tetragonal FeSc$_2$Hf (space group P4/mmm) was studied in PET-OMat-S (machine-learned potential), where its elastic constant C44 equals 29.36 GPa, its Poisson's ratio (Hill average) equals 0.329, its longitudinal speed of sound in a polycrystal equals 4.199 km/s, its transverse speed of sound in a polycrystal equals 2.119 km/s and its elastic Debye temperature equals 264.3 K.

Within MACE-MPA-0+D3(BJ) (machine-learned potential), rhombohedral Ga$_2$Zn$_2$CdO$_6$ (space group R3m) is found to have an elastic constant C44 of 25.59 GPa, a Poisson's ratio (Hill average) of 0.395, a longitudinal speed of sound in a polycrystal of 5.628 km/s, a transverse speed of sound in a polycrystal of 2.341 km/s and an elastic Debye temperature of 344.2 K.

Within PET-OMAD-S (machine-learned potential), Zn5In (space group R32) is found to have an elastic constant C44 of 24.55 GPa.

rhombohedral Mg$_2$AsI (space group R3m) was studied in PET-OMat-S+D3(BJ) (machine-learned potential), where its elastic constant C44 equals 5.18 GPa, its Poisson's ratio (Hill average) equals 0.336, its longitudinal speed of sound in a polycrystal equals 3.346 km/s, its transverse speed of sound in a polycrystal equals 1.663 km/s and its elastic Debye temperature equals 177.8 K.

Fe3Co4Pt (space group I4/mmm) was studied in EAM (force field) (remark: doubtful: it relaxed to a cell whose proportions differ from the given one's by over 8%), where its elastic constant C44 equals 132.5 GPa, its Poisson's ratio (Hill average) equals 0.343, its longitudinal speed of sound in a polycrystal equals 5.441 km/s, its transverse speed of sound in a polycrystal equals 2.662 km/s and its elastic Debye temperature equals 395.9 K.

tetragonal Ge$_5$SiN$_8$ (space group I$\bar{4}$) was studied in PET-OMat-S (machine-learned potential), where its elastic constant C44 equals 150.5 GPa, its Poisson's ratio (Hill average) equals 0.265, its Vickers hardness (empirical estimate) equals 16.22 GPa, its longitudinal speed of sound in a polycrystal equals 7.982 km/s, its transverse speed of sound in a polycrystal equals 4.512 km/s and its elastic Debye temperature equals 665.5 K.

Measurements on Mn (cubic) find a Poisson's ratio of 0.24. Within PBEsol, cubic manganese metal (space group Im$\bar{3}$m) is found to have an elastic constant C44 of 132.9 GPa and a Poisson's ratio (Hill average) of 0.401.

tetragonal Ni$_3$Co$_3$Cu$_2$ (space group P4mm) was studied in EAM (force field), where its elastic constant C44 equals 108.9 GPa, its Poisson's ratio (Hill average) equals 0.312, its longitudinal speed of sound in a polycrystal equals 5.453 km/s, its transverse speed of sound in a polycrystal equals 2.851 km/s and its elastic Debye temperature equals 424.3 K.

Within SevenNet-l3i5 (machine-learned potential), rhombohedral NbLi$_2$AsO$_6$ (space group R3) is found to have an elastic constant C44 of 15.61 GPa, a Poisson's ratio (Hill average) of 0.315, a longitudinal speed of sound in a polycrystal of 5.402 km/s, a transverse speed of sound in a polycrystal of 2.809 km/s and an elastic Debye temperature of 423.5 K.

Within PET-OMat-S (machine-learned potential), tetragonal AlZn$_2$Mg$_6$N (space group P4/mmm) is found to have an elastic constant C44 of 1.40 GPa.

In3GaAs2Bi2 (space group P-4m2) (on the lattice of In3GaAs2Sb2) was studied in PBE (remark: doubtful), where its elastic constant C44 equals 21.47 GPa, its Poisson's ratio (Hill average) equals 0.357, its longitudinal speed of sound in a polycrystal equals 3.309 km/s, its transverse speed of sound in a polycrystal equals 1.560 km/s and its elastic Debye temperature equals 165.6 K.

rhombohedral sodium bismuth fluoride (space group R$\bar{3}$m) was studied in PET-MAD-S 1.6+D3(BJ) (machine-learned potential), where its elastic constant C44 equals 21.69 GPa, its Poisson's ratio (Hill average) equals 0.294, its longitudinal speed of sound in a polycrystal equals 3.753 km/s, its transverse speed of sound in a polycrystal equals 2.029 km/s and its elastic Debye temperature equals 275.2 K.